Calculations on rhombohedral Ga1 In4 P1 Sb4 in R3m with GGA-PBEsol yield a bulk modulus of 47 GPa.
With HSE, we obtain for orthorhombic Al2 Ca1 Sr1 in Amm2 a bulk modulus of 27 GPa.